Crystal; Symmetry; Case; Functional; Average DOS within approximately ±0.2 eV of the Fermi level [states/eV per atom]; Energy relative to the unstrained structure [meV per atom]; Uniaxial normal stress (compression negative) [GPa]
W2MoN3; P-6m2; -2% uniaxial strain along [1-100]; GGA-PBE; 0.533; 6.934; -11.23